First-principles data

monoclinic Li2TiO3, ion: O, by: vacancy, directions: 1 | r²SCAN (on a learned potential's structures, which DFT didn't relax again where its forces were small, with any size correction from that potential's own relaxations) | E_m(V_O) along the lowest-barrier path: 1.27 eV
Ca6VO8 (Fm-3m) | r²SCAN+U (on a learned potential's structures, which DFT didn't relax again where its forces were small, with any size correction from that potential's own relaxations) (remark: here with no correction for the supercell's size) | E_m(V_O) along the lowest-barrier path: 1.82 eV
Fe2O3 (C2/m), ion: O, by: vacancy, directions: 1 | r²SCAN+U (on a learned potential's structures, which DFT didn't relax again where its forces were small, with any size correction from that potential's own relaxations) (remark: here with no correction for the supercell's size) | E_m(V_O) along the lowest-barrier path: 1.15 eV
spinel ZnFe2O4, ion: O, by: vacancy, directions: 1 | r²SCAN+U (on a learned potential's structures, which DFT didn't relax again where its forces were small, with any size correction from that potential's own relaxations) | E_m(V_O) along the lowest-barrier path: 1.14 eV